Simulation summary

Task: estimate the Boltzmann equation in PET-MAD, on a structure that the potential relaxed and DFT didn't result for KAlSi$_7$As$_2$ in R3m (temperature: 300).
Answer: relative coherence contribution to the lattice thermal conductivity at room temperature (BTE, machine-learned potential) 0.93 %, four-phonon scattering fraction for heat-carrying phonons at room temperature (BTE, MLIP) 15.4 %, κ-weighted median phonon MFP (MLIP, BTE, 300 K) 38.7 nm, κ$_{ph}$(300 K) along a from Boltzmann transport with a machine-learned force field 18.26 W/m-K, lattice thermal conductivity κ$_b$ at room temperature from BTE calculations with an ML potential 18.26 W/m-K and c-axis κ$_{lat}$ at room temperature from Boltzmann transport with a machine-learned force field 1.68 W/m-K

Task: estimate the Boltzmann equation in PET-MAD, on a structure that the potential relaxed and DFT didn't result for BeSiAs$_2$ in P$\bar{4}$m2 (temperature: 300).
Answer: relative coherence contribution to the lattice thermal conductivity at room temperature (BTE, machine-learned potential) 0.02 %, four-phonon scattering fraction for heat-carrying phonons at room temperature (BTE, MLIP) 14.7 %, κ-weighted median phonon MFP (MLIP, BTE, 300 K) 388.6 nm, κ$_{ph}$(300 K) along a from Boltzmann transport with a machine-learned force field 176.17 W/m-K, lattice thermal conductivity κ$_b$ at room temperature from BTE calculations with an ML potential 176.17 W/m-K and c-axis κ$_{lat}$ at room temperature from Boltzmann transport with a machine-learned force field 125.24 W/m-K

Q: What does Boltzmann equation in PET-MAD, on a structure that the potential relaxed and DFT didn't give for MgPdO2 in P42/mmc (temperature: 300, grain: 20)?
A: The relative coherence contribution to the lattice thermal conductivity at room temperature (BTE, machine-learned potential) is 0.53 %, the four-phonon scattering fraction for heat-carrying phonons at room temperature (BTE, MLIP) is 7.1 %, the κ-weighted median phonon MFP (MLIP, BTE, 300 K) is 74.3 nm, the κ$_{ph}$(300 K) along a from Boltzmann transport with a machine-learned force field is 60.69 W/m-K, the lattice thermal conductivity κ$_b$ at room temperature from BTE calculations with an ML potential is 60.69 W/m-K and the c-axis κ$_{lat}$ at room temperature from Boltzmann transport with a machine-learned force field is 27.62 W/m-K.

Task: estimate the Boltzmann equation in PET-OMat, on a structure that the potential relaxed and DFT didn't result for Cr$_2$F$_5$ in C2/c (temperature: 300).
Answer: relative coherence contribution to the lattice thermal conductivity at room temperature (BTE, machine-learned potential) 18.79 %, four-phonon scattering fraction for heat-carrying phonons at room temperature (BTE, MLIP) 20.1 %, κ-weighted median phonon MFP (MLIP, BTE, 300 K) 3.0 nm, κ$_{ph}$(300 K) along a from Boltzmann transport with a machine-learned force field 1.84 W/m-K, lattice thermal conductivity κ$_b$ at room temperature from BTE calculations with an ML potential 3.20 W/m-K and c-axis κ$_{lat}$ at room temperature from Boltzmann transport with a machine-learned force field 2.98 W/m-K

Q: What does Boltzmann equation in PET-OMat, on a structure that the potential relaxed and DFT didn't give for HoNb$_3$O$_6$ in Cm (temperature: 300)?
A: The relative coherence contribution to the lattice thermal conductivity at room temperature (BTE, machine-learned potential) is 0.84 %, the four-phonon scattering fraction for heat-carrying phonons at room temperature (BTE, MLIP) is 3.1 %, the κ-weighted median phonon MFP (MLIP, BTE, 300 K) is 34.6 nm, the κ$_{ph}$(300 K) along a from Boltzmann transport with a machine-learned force field is 29.66 W/m-K, the lattice thermal conductivity κ$_b$ at room temperature from BTE calculations with an ML potential is 28.44 W/m-K and the c-axis κ$_{lat}$ at room temperature from Boltzmann transport with a machine-learned force field is 11.66 W/m-K.

Q: What does Boltzmann equation in PET-MAD, on a structure that the potential relaxed and DFT didn't give for CuGaGe2P4 in I-4 (temperature: 300)?
A: The relative coherence contribution to the lattice thermal conductivity at room temperature (BTE, machine-learned potential) is 0.39 %, the four-phonon scattering fraction for heat-carrying phonons at room temperature (BTE, MLIP) is 11.7 %, the κ-weighted median phonon MFP (MLIP, BTE, 300 K) is 333.8 nm, the κ$_{ph}$(300 K) along a from Boltzmann transport with a machine-learned force field is 34.44 W/m-K, the lattice thermal conductivity κ$_b$ at room temperature from BTE calculations with an ML potential is 34.44 W/m-K and the c-axis κ$_{lat}$ at room temperature from Boltzmann transport with a machine-learned force field is 33.61 W/m-K.

Q: What does Boltzmann equation in PET-MAD, on a structure that the potential relaxed and DFT didn't give for CaGa$_2$GeN$_4$ in Pmn2$_1$ (temperature: 300)?
A: The relative coherence contribution to the lattice thermal conductivity at room temperature (BTE, machine-learned potential) is 0.87 %, the four-phonon scattering fraction for heat-carrying phonons at room temperature (BTE, MLIP) is 3.1 %, the κ-weighted median phonon MFP (MLIP, BTE, 300 K) is 127.0 nm, the κ$_{ph}$(300 K) along a from Boltzmann transport with a machine-learned force field is 27.31 W/m-K, the lattice thermal conductivity κ$_b$ at room temperature from BTE calculations with an ML potential is 19.83 W/m-K and the c-axis κ$_{lat}$ at room temperature from Boltzmann transport with a machine-learned force field is 31.17 W/m-K.

Task: estimate the Boltzmann equation in PET-MAD, on a structure that the potential relaxed and DFT didn't result for SrBeAsH in P3m1 (temperature: 300, grain: 50).
Answer: relative coherence contribution to the lattice thermal conductivity at room temperature (BTE, machine-learned potential) 0.28 %, four-phonon scattering fraction for heat-carrying phonons at room temperature (BTE, MLIP) 25.2 %, κ-weighted median phonon MFP (MLIP, BTE, 300 K) 45.3 nm, κ$_{ph}$(300 K) along a from Boltzmann transport with a machine-learned force field 18.66 W/m-K, lattice thermal conductivity κ$_b$ at room temperature from BTE calculations with an ML potential 18.66 W/m-K and c-axis κ$_{lat}$ at room temperature from Boltzmann transport with a machine-learned force field 11.36 W/m-K

Task: estimate the Boltzmann equation in PET-MAD, on a structure that the potential relaxed and DFT didn't result for CsSr2I5 in Cmcm (temperature: 300).
Answer: relative coherence contribution to the lattice thermal conductivity at room temperature (BTE, machine-learned potential) 22.40 %, four-phonon scattering fraction for heat-carrying phonons at room temperature (BTE, MLIP) 17.8 %, κ-weighted median phonon MFP (MLIP, BTE, 300 K) 5.3 nm, κ$_{ph}$(300 K) along a from Boltzmann transport with a machine-learned force field 0.59 W/m-K, lattice thermal conductivity κ$_b$ at room temperature from BTE calculations with an ML potential 0.16 W/m-K and c-axis κ$_{lat}$ at room temperature from Boltzmann transport with a machine-learned force field 0.36 W/m-K

Q: What does Boltzmann equation in PET-MAD, on a structure that the potential relaxed and DFT didn't give for ScAuSi in F$\bar{4}$3m (temperature: 300)?
A: The relative coherence contribution to the lattice thermal conductivity at room temperature (BTE, machine-learned potential) is 1.31 %, the four-phonon scattering fraction for heat-carrying phonons at room temperature (BTE, MLIP) is 13.9 %, the κ-weighted median phonon MFP (MLIP, BTE, 300 K) is 117.3 nm, the κ$_{ph}$(300 K) along a from Boltzmann transport with a machine-learned force field is 11.99 W/m-K, the lattice thermal conductivity κ$_b$ at room temperature from BTE calculations with an ML potential is 11.99 W/m-K and the c-axis κ$_{lat}$ at room temperature from Boltzmann transport with a machine-learned force field is 11.99 W/m-K.

Q: What does Boltzmann equation in PET-OMat, on a structure that the potential relaxed and DFT didn't give for AgSrDyS$_3$ in Pnma (temperature: 300)?
A: The relative coherence contribution to the lattice thermal conductivity at room temperature (BTE, machine-learned potential) is 19.00 %, the four-phonon scattering fraction for heat-carrying phonons at room temperature (BTE, MLIP) is 11.0 %, the κ-weighted median phonon MFP (MLIP, BTE, 300 K) is 6.4 nm, the κ$_{ph}$(300 K) along a from Boltzmann transport with a machine-learned force field is 0.58 W/m-K, the lattice thermal conductivity κ$_b$ at room temperature from BTE calculations with an ML potential is 1.60 W/m-K and the c-axis κ$_{lat}$ at room temperature from Boltzmann transport with a machine-learned force field is 0.57 W/m-K.

Task: estimate the Boltzmann equation in PET-MAD, on a structure that the potential relaxed and DFT didn't result for CsSn$_3$Sb$_3$ in Pnma (temperature: 300).
Answer: relative coherence contribution to the lattice thermal conductivity at room temperature (BTE, machine-learned potential) 6.84 %, four-phonon scattering fraction for heat-carrying phonons at room temperature (BTE, MLIP) 14.3 %, κ-weighted median phonon MFP (MLIP, BTE, 300 K) 14.8 nm, κ$_{ph}$(300 K) along a from Boltzmann transport with a machine-learned force field 0.49 W/m-K, lattice thermal conductivity κ$_b$ at room temperature from BTE calculations with an ML potential 1.96 W/m-K and c-axis κ$_{lat}$ at room temperature from Boltzmann transport with a machine-learned force field 0.34 W/m-K

Q: What does Boltzmann equation in PET-MAD, on a structure that the potential relaxed and DFT didn't give for SrYAlTe$_4$ in Pnma (temperature: 300)?
A: The relative coherence contribution to the lattice thermal conductivity at room temperature (BTE, machine-learned potential) is 9.33 %, the four-phonon scattering fraction for heat-carrying phonons at room temperature (BTE, MLIP) is 11.7 %, the κ-weighted median phonon MFP (MLIP, BTE, 300 K) is 25.0 nm, the κ$_{ph}$(300 K) along a from Boltzmann transport with a machine-learned force field is 0.95 W/m-K, the lattice thermal conductivity κ$_b$ at room temperature from BTE calculations with an ML potential is 1.36 W/m-K and the c-axis κ$_{lat}$ at room temperature from Boltzmann transport with a machine-learned force field is 1.72 W/m-K.

Q: What does Boltzmann equation in PET-OMat, on a structure that the potential relaxed and DFT didn't give for CrS in P42/mmc (temperature: 300)?
A: The relative coherence contribution to the lattice thermal conductivity at room temperature (BTE, machine-learned potential) is 0.86 %, the four-phonon scattering fraction for heat-carrying phonons at room temperature (BTE, MLIP) is 15.3 %, the κ-weighted median phonon MFP (MLIP, BTE, 300 K) is 52.8 nm, the κ$_{ph}$(300 K) along a from Boltzmann transport with a machine-learned force field is 21.48 W/m-K, the lattice thermal conductivity κ$_b$ at room temperature from BTE calculations with an ML potential is 21.48 W/m-K and the c-axis κ$_{lat}$ at room temperature from Boltzmann transport with a machine-learned force field is 10.97 W/m-K.

Q: What does Boltzmann equation in PET-MAD, on a structure that the potential relaxed and DFT didn't give for KBaSb in P63/mmc (temperature: 300)?
A: The relative coherence contribution to the lattice thermal conductivity at room temperature (BTE, machine-learned potential) is 12.00 %, the four-phonon scattering fraction for heat-carrying phonons at room temperature (BTE, MLIP) is 13.0 %, the κ-weighted median phonon MFP (MLIP, BTE, 300 K) is 7.8 nm, the κ$_{ph}$(300 K) along a from Boltzmann transport with a machine-learned force field is 1.08 W/m-K, the lattice thermal conductivity κ$_b$ at room temperature from BTE calculations with an ML potential is 0.93 W/m-K and the c-axis κ$_{lat}$ at room temperature from Boltzmann transport with a machine-learned force field is 0.92 W/m-K.

Task: estimate the Boltzmann equation in PET-MAD, on a structure that the potential relaxed and DFT didn't result for Ca$_3$Sc$_2$Ge$_3$O$_{12}$ in Ia$\bar{3}$d (temperature: 300).
Answer: relative coherence contribution to the lattice thermal conductivity at room temperature (BTE, machine-learned potential) 18.33 %, four-phonon scattering fraction for heat-carrying phonons at room temperature (BTE, MLIP) 4.1 %, κ-weighted median phonon MFP (MLIP, BTE, 300 K) 50.4 nm, κ$_{ph}$(300 K) along a from Boltzmann transport with a machine-learned force field 5.45 W/m-K, lattice thermal conductivity κ$_b$ at room temperature from BTE calculations with an ML potential 5.45 W/m-K and c-axis κ$_{lat}$ at room temperature from Boltzmann transport with a machine-learned force field 5.45 W/m-K